Compound, Case, Theory, Remark, "log10 r (r in s⁻¹ per free site), from the gas phase at 1 Torr and 400 °C", "log10 r (r in s⁻¹ per free site), from the gas phase at 1 Torr and 600 °C", "log10 r (r in s⁻¹ per free site), from the gas phase at 1 Torr and 800 °C", "log10 r (r in s⁻¹ per free site), from the gas phase at 1 Torr and 1000 °C", "log₁₀ of the first-order rate constant for reaction from the adsorbed state, in s⁻¹, at 400 °C", "log₁₀ of the first-order rate constant for reaction from the adsorbed state, in s⁻¹, at 600 °C"
hydrogen-passivated silicon (001) 2×1 surface at −1.5% strain parallel to the surface, "reaction SiCl2(g) + H* → SiHCl2* (insertion in a surface bond) at a surface Si atom, periodic surface cell, 2.29 nm²", transition-state theory on rev-vdW-DF2//r2SCAN+rVV10, not checked against measurements, 0.1, 0.5, 0.8, 1.0, 7.9, 8.9